Simulation summary

BaLaO in P4/nmm
functional: r2SCAN
volumetric mass density: 4.14 g/cm3
cohesive energy: 4.96 eV per atom
Fermi-level density of states: 0.60 per eV per atom

Co-Pd compound Co4Pd3 in I4/mmm
functional: r2SCAN
volumetric mass density: 10.38 g/cm3
formation energy with respect to competing phases: 47 meV/atom
cohesive energy: 4.41 eV per atom
Fermi-level density of states: 0.76 per eV per atom

HgBeTe2 in I-42d
functional: Boltzmann equation in r2SCAN+rVV10
relative coherence contribution to the lattice thermal conductivity at 300 K (BTE, r2SCAN): 5.22 %
ratio of the largest to the smallest principal lattice thermal conductivity at 300 K in r2SCAN with van der Waals interactions: 1.12
lattice thermal conductivity along the least conductive direction at 300 K (dispersion-corrected r2SCAN): 1.57 W/m·K
mean phonon Γ/ω (r2SCAN+vdW, 300 K): 2.4 %
orientation-averaged phonon thermal conductivity at 300 K from r²SCAN Boltzmann transport calculations: 1.69 W/m·K

β-GaS in P63/mmc
functional: r2SCAN+rVV10
phonon thermal conductivity κ_ph in the direction where it is highest, from the Boltzmann equation with r2SCAN at 300 K: 40.89 W/m·K

AgF (silver fluoride) in Pm-3m
functional: PBE0
computed E_g: 2.10 eV
lab value: AgF (Fm-3m): band gap 2.8 eV

Zr4GeSb7 in Pm
functional: G0W0@r2SCAN
band narrowing at E_F from r2SCAN to G0W0: -2 %
r2SCAN+G0W0 occupied QP bandwidth: 5.88 eV
G0W0 quasiparticle weight at the Fermi level (r2SCAN starting point): 0.723

Rh-In compound Rh3In in P63/mmc
functional: r2SCAN with the coupling to phonons
Sommerfeld coefficient γ (r2SCAN, SOC-corrected where applicable): 6.93 mJ/(mol K²)

wurtzite-derived Zn2PN3
functional: r2SCAN
static dielectric constant ε_0: 10.4